DFT results

YCu4Al2 (I4/mmm) by r2SCAN → spin polarization of the current (negative for minority spin) 0.00 %, smallest principal plasma frequency 4.53 eV, ω_p (maximum over directions) 5.02 eV, ρ × λ 13.6 10⁻¹⁶ Ω m², ρλ along the best axis 13.0 10⁻¹⁶ Ω m², worst-axis ρλ product 14.8 10⁻¹⁶ Ω m²
Ti4Rh3 intermetallic (R-3, No. 148) by r2SCAN → spin polarization of the current (negative for minority spin) 0.00 %, smallest principal plasma frequency 2.61 eV, ω_p (maximum over directions) 3.36 eV, ρ × λ 15.2 10⁻¹⁶ Ω m², ρλ along the best axis 11.8 10⁻¹⁶ Ω m², worst-axis ρλ product 17.9 10⁻¹⁶ Ω m²
LiIr4Al3 intermetallic (I4/mmm, No. 139) by r2SCAN → spin polarization of the current (negative for minority spin) 0.00 %, smallest principal plasma frequency 6.83 eV, ω_p (maximum over directions) 7.42 eV, ρ × λ 10.6 10⁻¹⁶ Ω m², ρλ along the best axis 10.0 10⁻¹⁶ Ω m², worst-axis ρλ product 12.1 10⁻¹⁶ Ω m²
praseodymium nickel germanide (PrNiGe) (I41md, No. 109) by r2SCAN → spin polarization of the current (negative for minority spin) 0.00 %, smallest principal plasma frequency 2.90 eV, ω_p (maximum over directions) 3.18 eV, ρ × λ 18.4 10⁻¹⁶ Ω m², ρλ along the best axis 16.9 10⁻¹⁶ Ω m², worst-axis ρλ product 22.6 10⁻¹⁶ Ω m²